Calculated properties

With PBE+D3, we obtain for cubic Au(001) surface in Fm3̄m, no. 225 (4.1 Å thick) a density of electronic states g(E) within roughly 0.2 eV on either side of the Fermi level of 0.302 states/eV per atom.
Calculations on MnP-type WP in Pnma, no. 62 with DFT (PBEsol) yield a density of electronic states g(E) within roughly 0.2 eV on either side of the Fermi level of 0.411 states/eV per atom.
Calculations on a (001) film of NiSi (about 9 Å thick) with DFT-LDA yield a density of electronic states g(E) within roughly 0.2 eV on either side of the Fermi level of 0.313 states/eV per atom.
With DFT (PBEsol), we obtain for orthorhombic TiAl in Pmmm, no. 47 a density of electronic states g(E) within roughly 0.2 eV on either side of the Fermi level of 0.958 states/eV per atom.
With rev-vdW-DF2, we obtain for hexagonal AuZn(101̄0) surface in P6₃/mmc, no. 194 (6.8 Å thick) a density of electronic states g(E) within roughly 0.2 eV on either side of the Fermi level of 0.289 states/eV per atom.
With r²SCAN+rVV10, we obtain for orthorhombic TiCu₂(001) surface in Cmcm, no. 63 (10.9 Å thick) a density of electronic states g(E) within roughly 0.2 eV on either side of the Fermi level of 0.631 states/eV per atom.
Calculations on orthorhombic CoFe(010) surface in Cmmm, no. 65 (12.0 Å thick) with DFT (PBEsol) yield a density of electronic states g(E) within roughly 0.2 eV on either side of the Fermi level of 0.962 states/eV per atom, a spin polarisation near the Fermi level of -60.61 % and a largest atomic spin magnetic moment of 2.786 μB.
With DFT (PBE), we obtain for the (110) surface of rock-salt HfN in Fm-3m (6.4 Å film) a density of electronic states g(E) within roughly 0.2 eV on either side of the Fermi level of 0.435 states/eV per atom.
With DFT-LDA, we obtain for hexagonal NbSiC₂(101̄0) surface in P6₃mc, no. 186 (11.0 Å thick) a density of electronic states g(E) within roughly 0.2 eV on either side of the Fermi level of 0.328 states/eV per atom.
With r²SCAN+rVV10, we obtain for MnP-type NiGe(100) surface (8.0 Å thick) a density of electronic states g(E) within roughly 0.2 eV on either side of the Fermi level of 0.548 states/eV per atom.
With PW91, we obtain for the (010) surface of TiIrO4 in P21/c (9.2 Å film) a density of electronic states g(E) within roughly 0.2 eV on either side of the Fermi level of 0.458 states/eV per atom.
Calculations on PdTaNbS6 in Cm with PBE+D3(BJ) yield a density of electronic states g(E) within roughly 0.2 eV on either side of the Fermi level of 0.162 states/eV per atom.
With DFT (PBE), we obtain for Nb2CO in P-6m2 a density of electronic states g(E) within roughly 0.2 eV on either side of the Fermi level of 0.124 states/eV per atom, an arithmetic mean of the Voigt and Reuss shear moduli of 162.6 GPa, a Young's modulus (Voigt–Reuss–Hill average) of 405.4 GPa, an elastic stiffness coefficient c11 of 470.3 GPa, an elastic stiffness coefficient c12 of 190.5 GPa and an elastic stiffness coefficient c13 of 123.9 GPa.
With RPBE, we obtain for monoclinic Nb₂CN(100) surface in C2/m, no. 12 (20.0 Å thick) a density of electronic states g(E) within roughly 0.2 eV on either side of the Fermi level of 0.378 states/eV per atom.
With PBE+D3(BJ), we obtain for a sheet of La2PI2 in P-3m1 (1 layer) a density of electronic states g(E) within roughly 0.2 eV on either side of the Fermi level of 0.368 states/eV per atom.
With DFT (PBEsol), we obtain for rhombohedral Cd₂NF(112̄0) surface in R3̄m, no. 166 (5.2 Å thick) a density of electronic states g(E) within roughly 0.2 eV on either side of the Fermi level of 0.480 states/eV per atom.
With DFT (PBE), we obtain for trigonal Au₃AgIn(112̄0) surface in P3m1, no. 156 (9.2 Å thick) a density of electronic states g(E) within roughly 0.2 eV on either side of the Fermi level of 0.365 states/eV per atom.
Calculations on orthorhombic Ni₂Si(010) surface in Pnma, no. 62 (5.6 Å thick) with DFT (PBEsol) yield a density of electronic states g(E) within roughly 0.2 eV on either side of the Fermi level of 0.612 states/eV per atom.
With r2SCAN meta-GGA, we obtain for orthorhombic IrGe(010) surface in Pnma, no. 62 (7.1 Å thick) a density of electronic states g(E) within roughly 0.2 eV on either side of the Fermi level of 0.472 states/eV per atom.
With DFT (PBEsol), we obtain for orthorhombic CoPdNiSi₆(100) surface in Imm2, no. 44 (7.7 Å thick) (remark: doubtful) a density of electronic states g(E) within roughly 0.2 eV on either side of the Fermi level of 0.244 states/eV per atom.
Calculations on trigonal TaMo₃N₄(101̄0) surface in P3̄m1, no. 164 (12.3 Å thick) with r2SCAN meta-GGA yield a density of electronic states g(E) within roughly 0.2 eV on either side of the Fermi level of 0.426 states/eV per atom.
With DFT (PBEsol), we obtain for C40 TaSi₂(0001) surface in P6₄22, no. 181 (8.7 Å thick) a density of electronic states g(E) within roughly 0.2 eV on either side of the Fermi level of 0.767 states/eV per atom.
Calculations on orthorhombic HfZrSi₂(010) surface in Pmc2₁, no. 26 (10.5 Å thick) with r2SCAN meta-GGA yield a density of electronic states g(E) within roughly 0.2 eV on either side of the Fermi level of 0.583 states/eV per atom.
With revPBE, we obtain for MnP-type IrSi in Pnma a density of electronic states g(E) within roughly 0.2 eV on either side of the Fermi level of 0.415 states/eV per atom.